Ga$_{2}$SrO$_{4}$ (110) surface [P2$_{1}$/c]; DFT (r2SCAN); specific surface energy: 1.15 J/m^2
SrPd4Si4 [I4/m], (001) surface; DFT (r2SCAN); adsorption energy of intact H$_{2}$ (r²SCAN): -0.11 eV
Bi$_{3}$LiSi$_{2}$O$_{9}$ [P2$_{1}$/c]; DFT (r2SCAN); ΔE$_{f}$: -2.07 eV/atom
Pd$_{11}$IrLa$_{28}$ [Cm]; DFT (r2SCAN) (remark: the magnetic order is undecided); largest atom-resolved magnetic moment: 0.07 μ_B; μ_0M_s: 0.00 T; Fermi-level spin polarization magnitude: 1 %; lowest energy among non-FM spin configurations, referenced to FM: 2 meV per magnetic atom
MoTaTi [C2/m]; DFT (r2SCAN); volumetric mass density: 10.76 g/cm3; energy above the lowest-energy combination of other phases: 7 meV/atom; atomization energy per atom: 6.22 eV/atom; electronic DOS g(E$_{F}$): 0.91 per eV per atom
PuCu5Al7 [Imm2]; r2SCAN, from the Fermi surface; direction-averaged plasma frequency: 3.19 eV
IrCd$_{3}$Hg$_{8}$Te$_{8}$S$_{4}$ [Cm]; r2SCAN+rVV10; incompressibility: 36 GPa
Ti$_{5}$N$_{4}$ (31-2) surface [C2/m]; DFT (r2SCAN); specific surface energy: 1.62 J/m^2
Lu4Al2O9 [P21/c]; r2SCAN+U ΔSCF, scaled to measurement; predicted lowest Ce³⁺ 4f → 5d excitation energy: 3.13 eV
CdSbBr [Cmcm]; rev-vdW-DF2; volume: 34.1 Å³ per atom
YAG (Al$_{5}$Y$_{3}$O$_{12}$); DFT-PBEsol; shear modulus: 106 GPa; E-modulus: 266 GPa [measured: shear modulus 115.7 GPa (ceramic), Young's modulus 282 GPa (garnet, single crystal)]
YTa3C4 [Cmmm]; DFT (r2SCAN); Wulff shape elongation: 1.08; Wulff shape flatness: 1.012; average surface energy γ$_{avg}$ of the Wulff particle: 1.43 J/m^2; formation energy E$_{f}$ of 5 nm NPs: -0.478 eV/atom; sphericity of the Wulff shape: 0.81
AlHg$_{2}$AgTe$_{4}$ [I-42m], V$_{Hg}^{0}$; r2SCAN+rVV10; total magnetic moment change ΔM upon vacancy formation: 0.00 μ_B
Ce3Mn4Si4 [Immm], (001) surface; RPBE; RPBE-calculated oxygen adsorption energy ΔE_O*: -2.48 eV; RPBE-calculated nitrogen adsorption energy ΔE_N*: -1.79 eV; RPBE adsorption energy difference E$_{ads}$(N) − E$_{ads}$(O): 0.692 eV
Al$_{3}$Si [Pm-3m]; DFT (r2SCAN); magnetic moment per atom: 0.00 μ_B/atom
Ni$_{2}$CoSc$_{6}$ [I4/mcm]; DFT (r2SCAN); volumetric mass density: 4.35 g/cm3; energy above the lowest-energy combination of other phases: 57 meV/atom; atomization energy per atom: 4.48 eV/atom; electronic DOS g(E$_{F}$): 0.85 per eV per atom
Al$_{5}$Co$_{2}$ (0001) surface [P6$_{3}$/mmc], spin polarization neglected; DFT (r2SCAN); workfunction: 3.73 eV
ordered Sc$_{2}$Te$_{2.5}$S$_{0.5}$ [C2/m]; r2SCAN+rVV10; volumetric mass density: 5.11 g/cm3; energy above the lowest-energy combination of other phases: 108 meV/atom; atomization energy per atom: 4.71 eV/atom; electronic DOS g(E$_{F}$): 0.19 per eV per atom
ordered Sr$_{0.2}$Ca$_{0.8}$O [C2/m]; DD-r2SCANH with spin-orbit coupling; DD-r²SCANH E$_{g}$(min. direct) − E$_{g}$(fundamental): 0.32 eV
PtNiSi$_{2}$ [P2$_{1}$/m], P$_{i}$; DFT (r2SCAN) (remark: with the framework broken); binding energy for single-P insertion: -2.16 eV
Bi6IrO12 [R-3]; DFT (r2SCAN); incompressibility: 76 GPa
K$_{2}$TeBr$_{2}$Cl$_{4}$ [P2$_{1}$/c]; r2SCAN+rVV10; ΔE$_{f}$: -1.40 eV/atom
RuZnLaSrO$_{6}$ [P2$_{1}$]; DFT (r2SCAN); ΔE$_{f}$: -2.39 eV/atom
Ir$_{2}$ZrSi$_{2}$ [I4/mmm]; DFT (r2SCAN); shear modulus: 114 GPa; E-modulus: 293 GPa